Simulation summary

LaTlK2Br6 (R3); r2SCAN+rVV10; ΔEf -1.86 eV/atom
LaVN3 (P1); r2SCAN; CBM effective mass 1.90 m₀
NbTeSe (R3m); r2SCAN+rVV10; unscreened Drude plasma energy 1.61 eV; minimum unscreened ħω_p over polarizations 0.37 eV; lowest plasmon frequency 7.49 eV; interband absorption edge 0.75 eV; percentage of solar radiation absorbed by an opaque slab 63 %; T_vis of a 10 nm film 41 %
Cu2BaF8 (C2); HSE06; computed minimum direct band gap 3.75 eV; computed band gap including spin-orbit coupling 3.74 eV
CuNi6W (P4/mmm); r2SCAN; density of electronic states at εF 0.60 per eV per atom
Y6SiP2Te3 (C2/m); r2SCAN+rVV10; bulk modulus B0 75 GPa
RbNbO9S2 (Pnma); r2SCAN shifted to the HSE06 gap; direct optical absorption onset E_onset at 1 μm⁻¹ 4.77 eV; computed offset of the absorption onset above the band gap 0.14 eV; direct optical absorption onset E_onset at 10 μm⁻¹ 5.18 eV; absorption coefficient at 589 nm from direct transitions 0.00 per μm; photovoltaic efficiency limit of a 0.5 μm film from direct optical transitions 0.0 %
C16H16ClMnN2O3 (P21); r2SCAN+rVV10; energy above the convex hull 183 meV atom⁻¹; E_coh 4.98 eV/atom; density 1.65 g/cc